First-principles data

Calculations on a neutral cobalt vacancy (V_Co) (next to 6 Co and 6 Ru) in Co₅Ru₃ (space group Cmm2) (in the ruthenium-rich limit, using a cell of 32 atoms) with DFT-r2SCAN yield a formation energy of 2.07 eV. Calculations on the neutral niobium self-interstitial (Nbᵢ) in V₂WNbS₈ (space group Pmm2) (24-atom simulation cell, with respect to the elemental phases) with rVV10 yield a formation energy of -1.62 eV. With DFT-PBEsol, we obtain for a neutral interstitial hydrogen atom (Hᵢ) in SrSbAsO₆ (space group P312) (27-atom simulation cell, with respect to the elemental phases) a formation energy of 0.86 eV. Calculations on a neutral Y-on-Au antisite in Ba2YAuO6 (space group Fm-3m) (40-atom cell, from the pure elements) with DFT-PBEsol yield a formation energy of -5.13 eV. With MS-PBEl, we obtain for a neutral Ti vacancy in TiVCrMn (space group F-43m) (32-atom cell, from the pure elements) (remark: doubtful: it includes the strain energy of another functional's geometry) a formation energy of 3.66 eV. Calculations on a neutral titanium antisite on the tungsten site (Ti_W) in WTiB₂ (space group Pmc2₁) (32-atom simulation cell, with respect to the elemental phases) with DFT (LDA) (remark: doubtful: it includes the strain energy of another functional's geometry) yield a formation energy of -0.67 eV. With DFT-PBEsol, we obtain for a neutral titanium vacancy (V_Ti) (site 1 of 3) in WTiCN (space group P3) (36-atom simulation cell, with respect to the elemental phases) a formation energy of 6.99 eV. Calculations on a neutral interstitial hydrogen atom (Hᵢ) in CuNi₉Fe₂ (space group P4/mmm) (48-atom simulation cell, with respect to the elemental phases) with DFT-PBEsol yield a formation energy of -0.21 eV.